DFT results

[Boltzmann equation in the hybrid HSE06] BiP5 (P21, no. 4), temperature: 300: κl,avg (HSE06, T = 300 K) = 3 W/m-K, LTC in the most thermally resistive direction at room temperature from the phonon Boltzmann equation at the HSE06 level = 1.99 W/m-K, lattice thermal conductivity anisotropy ratio κ_max/κ_min at room temperature (BTE, HSE06) = 2.06, HSE06-BTE average phonon linewidth normalized by frequency at room temperature = 1.40 %, κC/(κP + κC) at room temperature (phonon BTE, HSE06) = 3.00 %
[r2SCAN] Y4Ra3O9 (R32, no. 155): average volume per atom = 17.5 A^3/atom
[r²SCAN+U] SrCu2(SeO3)2Cl2 (P21): phonon mean free path at 50% cumulative lattice thermal conductivity at room temperature (BTE, r2SCAN+U) = 22.0 nm, r2SCAN+U BTE 4ph share of heat-carrying phonon scattering at room temperature = 10.0 %
[r2SCAN] V6TiGe (Pm-3, no. 200), (210) face: E_surf = 2.48 J m⁻²
[r2SCAN] InAl3N4 (Cm): electron effective mass m* = 0.27 m₀
[HSE06] GaInAg2Te4 (I-4, no. 82): ΔEf = -0.41 eV per atom
[r²SCAN0] β-magnesium molybdate: static k value = 6.9; vs experimental value: static permittivity 7.07 (ceramic, at microwave frequency)
[r²SCANh] Bi2WO6 (Pca21): calculated minimum vertical gap between the valence and conduction bands = 3.33 eV, bandgap calculated with spin–orbit coupling (SOC) = 3.30 eV, theoretical density = 9.32 g/cm3, energy relative to competing phases = -45 meV/atom; vs experimental value: density 9.5 g/cm³
[r²SCAN+rVV10] NiAs-type beryllium telluride (P63/mmc, no. 194): average volume per atom = 19.2 A^3/atom
[r²SCAN+rVV10] chalcopyrite zinc tin diphosphide, (211) face: E_surf = 0.99 J m⁻²
[r2SCAN] GaHf2Si (P21/m, no. 11): bulk modulus K = 145 GPa
[crystal optics for second-harmonic generation (r²SCAN's bands, shifted to HSE06's gap)] TiZr3O8 (I-42m, no. 121): min. phase-matched λ2ω = 318 nm, optical birefringence at 1064 nm = 0.123, walk-off angle ρ for the best phase-matched direction at 1064 nm = 3.1 deg